{"compound": "LaFe2Ga", "space_group": "P63/mmc", "method": "LDA", "density of states within about 0.2 eV of the Fermi energy [states/eV per atom]": 1.022, "spin polarization ratio near the Fermi energy [%]": -37.45, "maximum atom-resolved spin moment [Bohr magnetons]": 1.636}
{"compound": "B2 ReAl", "method": "GGA-PBEsol", "density of states within about 0.2 eV of the Fermi energy [states/eV per atom]": 1.028, "mean Fermi speed [10⁵ m/s]": 5.691}
{"compound": "Ti3TaSn2", "space_group": "P-3m1", "method": "r²SCAN", "density of states within about 0.2 eV of the Fermi energy [states/eV per atom]": 0.695, "isotropic shear modulus μ (Hill approximation) [GPa]": 55.88, "polycrystalline Young's modulus (Hill) [GPa]": 147.4, "c11 [GPa]": 216.3, "c12 [GPa]": 110.1, "c13 [GPa]": 83.68}
{"compound": "IrGe", "space_group": "Pnma", "method": "HSE", "density of states within about 0.2 eV of the Fermi energy [states/eV per atom]": 0.405}
{"compound": "MoCr5AlGa", "space_group": "Pmm2", "method": "LDA", "density of states within about 0.2 eV of the Fermi energy [states/eV per atom]": 0.677}
{"compound": "Ag3SbTe4", "space_group": "C2/m", "method": "WC", "density of states within about 0.2 eV of the Fermi energy [states/eV per atom]": 0.408}
{"compound": "Co5Ge3", "space_group": "Cmmm", "system": "-1.2% biaxial strain in the (010) plane", "method": "r²SCAN", "density of states within about 0.2 eV of the Fermi energy [states/eV per atom]": 0.488, "spin polarization ratio near the Fermi energy [%]": -0.06, "maximum atom-resolved spin moment [Bohr magnetons]": 0.970}
{"compound": "Mg2Y3Ga", "space_group": "P-3m1", "method": "r2SCAN+rVV10", "density of states within about 0.2 eV of the Fermi energy [states/eV per atom]": 0.838}
{"compound": "BaCuF6", "space_group": "R-3m", "method": "r²SCAN", "density of states within about 0.2 eV of the Fermi energy [states/eV per atom]": 0.468, "spin polarization ratio near the Fermi energy [%]": 99.58, "maximum atom-resolved spin moment [Bohr magnetons]": 0.609}
{"compound": "BaSrNi2Sn2", "space_group": "Cm", "system": "(001) biaxial strain, ε = +0.75%", "method": "r²SCAN", "density of states within about 0.2 eV of the Fermi energy [states/eV per atom]": 0.576, "total energy per atom referenced to zero strain [meV atom⁻¹]": 0.620, "mean in-plane stress σ_∥ (positive = tensile) [GPa]": 0.517}
{"compound": "vanadium-gallium", "space_group": "P63/mmc", "method": "HSE", "remark": "doubtful: the average over energy may be far from the value at the Fermi level itself, and can even change the other way", "density of states within about 0.2 eV of the Fermi energy [states/eV per atom]": 0.705}
{"compound": "SnInO4", "space_group": "I-4m2", "system": "-3.6% biaxial strain parallel to (110), zero out-of-plane strain", "method": "GGA-PBEsol", "density of states within about 0.2 eV of the Fermi energy [states/eV per atom]": 1.009, "total energy per atom referenced to zero strain [meV atom⁻¹]": 32.17, "mean in-plane stress σ_∥ (positive = tensile) [GPa]": -10.29}